Ti2Ge in P-62m, #189; optPBE-vdW; calculated band gap 0.0 eV
MnCr2TiSe6 in R3, Zn substituting for Cr (site 1 of 2), 1 in 6; PBEsol+DMFT; maximum PM-phase persistent d-shell moment 4.527 μB; largest instantaneous d-electron local moment 4.586 μB
Sc2CrSbO8 in Cmmm, neutral Sc vacancy, 24-atom cell, from the pure elements; r2SCAN meta-GGA (remark: doubtful); formation energy 13.8 eV
Pb2ScLiO6 in R3, #146, substitutional In impurity at the Pb site (site 1 of 2), with 12.5% indium; DFT (PBEsol); M_tot per cell 1 μB; highest spin moment of any atom 0.110 μB
Pt2Ta in Immm, #71, (001) surface, 12.7-Å-thick slab; r2SCAN+SOC; specific surface energy 2.5 J/m²
InAl4AsSb4 in R3m, (11-20) surface, 6.5 Å film; MS1; conduction band minimum below the vacuum level 4.8 eV
ordered Mg0.125Cd0.5Hg0.375S in P3m1, #156, substitutional Zn impurity at the Hg site (site 3 of 3), 1 of 9 replaced; AM05 (remark: doubtful: it includes the strain energy of another functional's geometry); energy of substitution -0.8 eV
CaNi2O5 in Pmmn, (100) surface, 3.6 Å film; HSE06 hybrid DFT; highest spin moment of any atom 0.809 μB
AlGa2Ir3 in P4/mmm, #123, substitutional Sn impurity at the Ga site, 1 of 8 replaced; HSE06 hybrid DFT (remark: doubtful: the average over energy may be far from the value at the Fermi level itself, and can even change the other way); near-Fermi-level density of states (DOS, window half-width ≈ 0.4 eV) 0.211 states/eV per atom
AlSc5YN7 in Cm, #8, neutral Sc vacancy (site 4 of 5), 42-atom simulation cell, with respect to the elemental phases; DFT-LDA (remark: doubtful: it includes the strain energy of another functional's geometry); formation energy 10.0 eV
Ga2In4Se5S in P3m1, #156, neutral In vacancy (site 3 of 4), 36-atom host supercell; HSE06+D3(BJ); calculated max. energy gap near E_F 0.352 eV; calculated occupied-unoccupied gap 0.000 eV
Ta6Al7 in R-3m; DFT (PBEsol); cell volume per atom 16 Å³/atom
GaTaOCl4 in C2, #5, sheet, 1 ML; r2SCAN+rVV10; IP 7.2 eV
AlGaInP3 in Cc, #9; GW (G0W0@PBEsol); calculated band gap 2.0 eV
MgYPd4Sn2 in R-3m, (11-20) surface, 9.2 Å film; DFT (PBEsol); calculated band gap 0.0 eV
Zr3Hf5Ti in P-62m, #189; PET-OMAD-S (machine-learned potential); cell volume per atom 21 Å³/atom